crystal; system; functional; remark; E_a from the adsorbed reactant [eV]
reaction Cu(hfac)2* → Cu(hfac)* + hfac* on Al-terminated θ-CuAl2(001) precovered with 15.9 Al per nm²; 1.83 nm² cell, hfac: hexafluoroacetylacetonate; rev-vdW-DF2; "this method missed its lab check on clean surfaces' barriers; it may split as it lands"; 0.06
cyclo[CH₂CH₂CH₂CH₂CH₂CH]* → cyclo[CH₂CH₂CH₂CH₂CHCH]* + H* on Ir(211); -; rev-vdW-DF2; this method missed its lab check; 0.26
*CH₃C(CH)CH₂ → *CH₃C(CH)CH + *H on the Al/Rh-terminated RhAl(110) facet; -; optB88-vdW//rev-vdW-DF2; the same calculation in rev-vdW-DF2 missed its lab check; 0.60
H-transfer step from adsorbed NH₂NH to the Ru(101̄5) surface, NH₂NH* → NHNH* + H*; -; rev-vdW-DF2; this method missed its lab check; 0.80
H-transfer step from adsorbed (CH₃)₃CN to the Mo(110) surface, (CH₃)₃CN* → CH₃C(CH₂)(CH₃)N* + H*; -; RPBE//rev-vdW-DF2; -; 1.01
loss of one H atom from adsorbed CH₂CH to the surface, forming C₂H₂* and H*, on Al-terminated RuAl(100); -; RPBE//rev-vdW-DF2; -; 1.26
cyclo[CCCH₂CH₂CCHCHCH₂]* → cyclo[CCCH₂CHCCHCHCH₂]* + H* on Rh(211); -; RPBE//rev-vdW-DF2; -; 0.71
the reaction PO* → O* + P* on Al-terminated γ-TiAl(110); -; rev-vdW-DF2; this method missed its lab check; 0.03